{"formula": "Ta2N", "sg": "P-31m", "case": "Os on N's site, the lowest of the inequivalent sites", "xc": "r2SCAN", "Bader charge of Os [e]": -1.87, "magnetic moment of Os [μB]": 0, "relaxation volume [Å³]": 17.3, "shortest Os-Ta distance [Å]": 2.33}
{"formula": "Rh", "sg": "Fm-3m", "case": "cleavage fracture on a (111) plane decorated with Os_Rh substitutional defects, osmium sheet concentration 4.0/nm², equivalent to 1 in every 4 primitive planar cells, neutral supercell, to be split at an interlayer distance of 2.19 Å, Os in the still intact crystal", "xc": "r2SCAN", "remark": "r2SCAN probably overstates the clean faces' magnetism", "Bader charge of Os [e]": 0.16, "shortest Os-Rh distance [Å]": 2.671, "expansion normal to the sheet [Å]": 0.04}